DFT results

With mTASK, we obtain for Sr6As3P in Cm an electron band mass of 0.43 m_e.

With rVV10, we obtain for Pb₄Zn₂I₁₁Br in Pm, #6 an electron band mass of 0.31 m_e.